Computed values

1. Cd8S7Se (R3m, no. 160), neutral sulfur interstitial, 48-atom supercell, referenced to the pure elements: PET-OMat-S (machine-learned potential) defect formation energy 1.72 eV
2. La3YO6 (P-6m2, no. 187), neutral lanthanum vacancy defect (site 2 of 3), 30-atom supercell, referenced to the pure elements: SevenNet-0 (machine-learned potential) defect formation energy 9.57 eV
3. Ta4Nb2C3 (P31m, no. 157), neutral niobium vacancy defect, 27-atom supercell, referenced to the pure elements: PET-OMAD-S (machine-learned potential) defect formation energy 4.48 eV
4. In4GaP4As (I-4m2, no. 119), neutral indium vacancy defect (next to 2 As and 2 P), 30-atom supercell, referenced to the pure elements: PET-OMat-S (machine-learned potential) defect formation energy 2.33 eV
5. Ca2MgZn4Ge3 (P-4m2), neutral Mg-on-Ca antisite, 30-atom cell, from the pure elements: HSE06 (remark: doubtful: it includes the strain energy of another functional's geometry) defect formation energy 1.78 eV
6. RuPtAl4 (R-3m, no. 166), neutral ruthenium-on-aluminum antisite defect (10-fold site), 24-atom supercell, referenced to the pure elements: HSE06 (remark: doubtful: it includes the strain energy of another functional's geometry) defect formation energy 1.83 eV
7. Ba2FeNbO6 (P4/mmm, no. 123), neutral iron vacancy defect, 40-atom supercell, referenced to the pure elements: PBEsol (remark: not the ground state) defect formation energy 1.70 eV
8. CaInCl3 (Cmcm, no. 63), neutral chlorine vacancy defect (site 2 of 2), 30-atom supercell, referenced to the pure elements: r2SCAN (remark: doubtful: it includes the strain energy of another functional's geometry) defect formation energy 4.26 eV
9. TiV4Mo3 (P4/mmm, no. 123), neutral titanium vacancy defect, 32-atom supercell, referenced to the pure elements: r2SCAN+SOC (remark: doubtful: it includes the strain energy of another functional's geometry) defect formation energy 2.93 eV
10. Mg3Ag2Ga4Al2 (P-3m1, no. 164), neutral magnesium vacancy defect (13-fold site), 44-atom supercell, referenced to the pure elements: BEEF-vdW (remark: doubtful: it includes the strain energy of another functional's geometry) defect formation energy 0.47 eV
11. K2TlInO4 (P2/m, no. 10), neutral oxygen vacancy defect (next to 2 In and 1 Tl), 32-atom supercell, referenced to the pure elements: BLYP+D3(BJ) (remark: doubtful: it includes the strain energy of another functional's geometry) defect formation energy 3.57 eV
12. CaLa9Y2 (P4/mmm, no. 123), neutral yttrium vacancy defect, 24-atom supercell, referenced to the pure elements: HSE06 (remark: doubtful: it includes the strain energy of another functional's geometry) defect formation energy 1.23 eV
13. SrCa2YSe4 (P2/m, no. 10), neutral strontium-on-calcium antisite defect (site 2 of 2), 32-atom supercell, referenced to the pure elements: AM05 (remark: doubtful: it includes the strain energy of another functional's geometry) defect formation energy 0.13 eV
14. Nb2VWC3 (R3m, no. 160), neutral niobium-on-tungsten antisite defect, 28-atom supercell, referenced to the pure elements: HSE06 (remark: doubtful: it includes the strain energy of another functional's geometry) defect formation energy -2.03 eV
15. WTi2Si2C5 (R3m), neutral Si-on-W antisite, 40-atom cell, from the pure elements: r2SCAN defect formation energy -0.85 eV
16. La2Rh3AuGa4 (P-4m2), neutral O interstitial, 30-atom cell, from the pure elements: SevenNet-0 (machine-learned potential) defect formation energy -1.80 eV
17. NdTl3 (Pm-3m), neutral Nd vacancy, 32-atom cell, Nd-rich: PBEsol defect formation energy 2.47 eV
18. HgZn5S4Se2 (P1), neutral S vacancy (site 4 of 4), 24-atom cell, from the pure elements: LAK (remark: doubtful: it includes the strain energy of another functional's geometry) defect formation energy 1.61 eV
19. TlCdF2Cl (P4mm), neutral Cd vacancy, 30-atom cell, from the pure elements: r2SCAN (remark: doubtful: it includes the strain energy of another functional's geometry) defect formation energy 3.98 eV
20. Hg7Se3Te4 (Cm, no. 8), neutral mercury vacancy defect (site 1 of 7), 42-atom supercell, referenced to the pure elements: r2SCAN defect formation energy 1.73 eV
21. Fe6BSi2 (P31m), neutral Si vacancy, 27-atom cell, from the pure elements: r2SCAN defect formation energy 2.06 eV
22. LiCuIn2S4 (I-4), neutral In-on-Cu antisite, 40-atom cell, from the pure elements: HSE06 (remark: doubtful: it includes the strain energy of another functional's geometry) defect formation energy 1.94 eV
23. Sn2Ge3Si3 (Amm2, no. 38), neutral tin vacancy defect, 32-atom supercell, referenced to the pure elements: TM (remark: doubtful: it includes the strain energy of another functional's geometry) defect formation energy 2.02 eV
24. W3MoN4 (Pmn21, no. 31), neutral molybdenum vacancy defect, 32-atom supercell, referenced to the pure elements: vdW-DF2 (remark: doubtful: it includes the strain energy of another functional's geometry) defect formation energy -3.72 eV
25. GaAlPSb (P2/m, no. 10), neutral gallium vacancy defect, 32-atom supercell, referenced to the pure elements: optB88-vdW (remark: doubtful: it includes the strain energy of another functional's geometry) defect formation energy 0.56 eV
26. Hf2Sn2S5Se3 (Pm, no. 6), neutral selenium vacancy defect (site 3 of 3), 24-atom supercell, referenced to the pure elements: r2SCAN (remark: doubtful: it includes the strain energy of another functional's geometry) defect formation energy 3.95 eV
27. CaAg2 (Imma, no. 74), neutral silver-on-calcium antisite defect, 24-atom supercell, Ag-rich conditions: r2SCAN defect formation energy 0.83 eV
28. Na2AgPbCl6 (R3), neutral Ag-on-Na antisite (site 2 of 2), 30-atom cell, from the pure elements: r2SCAN defect formation energy 2.91 eV
29. Zn3SbI3 (Pm, no. 6), neutral zinc-on-antimony antisite defect, 28-atom supercell, referenced to the pure elements: LDA (remark: doubtful: it includes the strain energy of another functional's geometry) defect formation energy 2.34 eV
30. ScPt2Zn (I-4m2), neutral Sc-on-Pt antisite (site 2 of 2), 36-atom cell, from the pure elements: PBEsol defect formation energy 0.69 eV
31. Cd5HgS4Se2 (P3m1), neutral S vacancy (site 4 of 4), 36-atom cell, from the pure elements: LDA (remark: doubtful: it includes the strain energy of another functional's geometry) defect formation energy 3.22 eV
32. ScIn4GaN6 (Cm), neutral In vacancy (site 3 of 4), 36-atom cell, from the pure elements: r2SCAN+D3(BJ) (remark: doubtful: it includes the strain energy of another functional's geometry) defect formation energy 6.67 eV